| compound | space group | system | method | result | experiment |
|---|---|---|---|---|---|
| Li4Pu3TiS8 | C2/m | - | hybrid DFT (HSE06) | calculated E_gap 1.55 eV | - |
| triclinic V₆O₅F₁₉ | P1 | - | r2SCAN+U+rVV10 | E_hull 15 meV per atom | - |
| monoclinic IrSrO₃ | C2/c | - | DFT (r2SCAN) | absolute value of the nuclear quadrupole coupling constant of iridium 502 MHz; Ir NQR frequency ν_NQR (highest line) 257 MHz | - |
| monoclinic Zr₄CS | C2/m | - | DFT (r2SCAN) | net magnetic moment μ 0.00 μB/atom | - |
| CdAl4P4Se | R3m | - | HSE06 with spin–orbit coupling | intrinsic a-axis conductivity per unit relaxation time (σa/τ) at T = 900 K 1.3e-05 ×10¹⁸ per Ω m s; relaxation-time-normalized electrical conductivity of the undoped crystal parallel to the c axis at 900 K 4.5e-06 ×10¹⁸ per Ω m s | - |
| triclinic TaCa₄N₄ | P1̄ | - | r2SCAN shifted to the HSE06 gap | calculated onset–gap separation (E_onset − E_gap) 0.14 eV; direct absorption onset at α = 10 μm⁻¹ 1.43 eV; α at 589 nm (direct transitions only) 7.9 per μm; ideal solar cell efficiency η (thickness L = 0.5 μm, direct absorption) 27.5 % | - |
| inverse spinel diiron nickel tetraoxide | Imma | - | AM05 | Ni spin moment 1.30 Bohr magnetons; Fe spin moment 3.40 Bohr magnetons | NiFe2O4 (inverse spinel, Fd-3m): ordered moment = 2.22 μB (for Ni, octahedral B site, neutron diffraction), ordered moment = 4.86 μB (for Fe, tetrahedral A site, neutron diffraction) |
| Nb2IrAu | P4/mmm | - | DFT (r2SCAN) | absolute value of the nuclear quadrupole coupling constant of iridium 5.08 MHz; Ir NQR frequency ν_NQR (highest line) 2.54 MHz; principal EFG component Vzz at the Au site -22.8 ×10²¹ V/m²; EFG asymmetry (Au) 0.00; absolute value of the nuclear quadrupole coupling constant of gold 302 MHz; Au NQR frequency ν_NQR (highest line) 151 MHz | - |
| hexagonal Zn₃Au₂Ba | P6/mmm | 197Au Mössbauer parameters | DFT (r2SCAN) | Mössbauer quadrupole splitting of gold -1.24 mm/s; principal EFG component Vzz at the Au site -11.7 ×10²¹ V/m²; EFG asymmetry (Au) 0.00 | - |
| Ba6CuAu | P-31c | - | DFT (r2SCAN) | EFG asymmetry (Ba) 0.49; principal EFG component Vzz at the Cu site 0.64 ×10²¹ V/m² | - |
| orthorhombic PtLa₃Si₂ | Pnma | - | DFT (r2SCAN) | principal EFG component Vzz at the Pt site 49.0 ×10²¹ V/m²; EFG asymmetry (Pt) 0.30 | - |
| triclinic C₁₂H₂AgBr₂N₄ | P1̄ | - | r2SCAN+rVV10 shifted to the HSE06 gap | α at 589 nm (direct transitions only) 2.3 per μm | - |
| La6ZnSn2 | P-62m | - | DFT (r2SCAN) | Curie temperature 135 K; mean-field ordering temperature 189 K; Weiss temperature θW 189 K; spin-wave bandwidth 194 meV | - |
| rhombohedral SnGe₇Te₈ | R3m | gallium at the germanium position, 9b site (0.17, 0.83, 0.33), under growth conditions most favorable to the defect | r2SCAN+rVV10 with HSE06 band edges | midgap formation energy 0.22 eV | - |
| tetragonal SrO₂(001)/cubic In₂O₃(100) interface | - | - | r2SCAN+rVV10 | work of separation 0.71 J m-2; interface dipole barrier -1.86 eV | - |
| rhombohedral WSc₆O₁₂ | R3̄ | magnesium at the scandium position, defect formation energy minimized over growth conditions | r2SCAN with HSE06 band edges | midgap formation energy 0.65 eV | - |